According to DFT-LDA, Ga_Si (site 2 of 3) in ordered Sn0.2Si0.3Ge0.5 [Cm] (1 out of 9) (remark: doubtful) has a ΔE_sub of -0.20 eV.
According to DFT-LDA, Se_Cl in CaCl2 [R-3m] (1 out of 32) (remark: doubtful: it includes the strain energy of another functional's geometry) has a ΔE_sub of 3.72 eV.
According to MACE-MPA-0 (machine-learned potential), Li substituting for Cu in HgBa2CuO4 [P4/mmm] (1 in 4) has a ΔE_sub of -2.06 eV.
At the DFT (PBEsol) level, Cd_Ag in anti-CdI2-type Ag2O (1 out of 18) shows a ΔE_sub of -1.40 eV.
According to DFT (PBEsol), Fe_Cu in Cu (1 out of 27) (remark: doubtful) has a ΔE_sub of 1.32 eV.
At the r2SCAN meta-GGA level, Bi_Te in AgAlTe2 [R-3m] (1 out of 14) (remark: doubtful: it includes the strain energy of another functional's geometry) shows a ΔE_sub of 1.47 eV.
According to r2SCAN meta-GGA, Eu substituting for Sr in SrHfP2 [R-3m] (1 in 7) has a ΔE_sub of -0.41 eV.
According to DFT (PBEsol), Sb_Ti in tausonite (SrTiO3) (1 out of 7) has a ΔE_sub of 6.00 eV.
According to DFT (PBE), S_As in CaMgAsBr [Pmm2] (1 out of 8) has a ΔE_sub of -0.87 eV.
At the revPBE level, Sn_Sb (site 3 of 6) in Ga7AsSb6 [Cm] (1 out of 18) (remark: doubtful: it includes the strain energy of another functional's geometry) shows a ΔE_sub of 0.76 eV.
According to PET-MAD-S 1.6 (machine-learned potential), In_Mg in MgAl3B8 [P6/mmm] (1 out of 4) has a ΔE_sub of 2.87 eV.
According to DFT-LDA, O_C (next to 3 Nb and 2 Ta) in ordered Ta0.5Nb0.5C [P-6m2] (1 out of 16) (remark: doubtful) has a ΔE_sub of -2.88 eV.
According to SevenNet-0 (machine-learned potential), Bi_Mo (next to 6 S) in MoSSe [P-6m2] (1 out of 8) (remark: doubtful: it includes the strain energy of another functional's geometry) has a ΔE_sub of 3.97 eV.
At the PET-OMat-S (machine-learned potential) level, Cu substituting for Co in MnFe6Co [P4/mmm] (1 in 4) shows a ΔE_sub of 0.72 eV.
At the DFT (PBE) level, Cu_Zn in cubic perovskite KZnF3 [Pm-3m] (1 out of 8) shows a ΔE_sub of 2.61 eV.
According to DFT (PBEsol), Cr_Mn (site 2 of 2) in Ca2Mn3O8 [C2/m] (1 out of 6) has a ΔE_sub of -0.45 eV.
At the r2SCAN+D3(BJ) level, S substituting for Te in C2As2Te [P-3m1] (1 in 7) (remark: doubtful) shows a ΔE_sub of -0.68 eV.
At the DFT (PBEsol) level, Si_Ga in ordered In0.75Ga0.25As [R3m] (1 out of 4) (remark: doubtful) shows a ΔE_sub of 1.05 eV.
At the DFT (PBE) level, Pd_Cu (12-fold site) in cuprostibite (Cu2Sb) (1 out of 16) shows a ΔE_sub of -0.77 eV.
According to DFT-LDA, In_Ge in GeSc2Te4 [I-4m2] (1 out of 5) (remark: doubtful: it includes the strain energy of another functional's geometry) has a ΔE_sub of 0.04 eV.
According to r2SCAN meta-GGA, Nb_Ti (site 2 of 6) in ordered Zr0.4Ti0.6 [Cm] (1 out of 18) (remark: doubtful: it includes the strain energy of another functional's geometry) has a ΔE_sub of 0.19 eV.
According to r2SCAN+D3(BJ)-ATM, C_As (6-fold site) in As2S3 [C2/m] (1 out of 12) (remark: doubtful: it includes the strain energy of another functional's geometry) has a ΔE_sub of 2.61 eV.
At the PET-OMat-S (machine-learned potential) level, As_S in Al4Te2SeS [Pm] (1 out of 4) shows a ΔE_sub of 1.60 eV.
According to DFT-LDA, Sn_Al (next to 1 Al and 3 S) in ordered AlSe0.5S0.5 [P-6m2] (1 out of 16) (remark: doubtful: it includes the strain energy of another functional's geometry) has a ΔE_sub of 1.74 eV.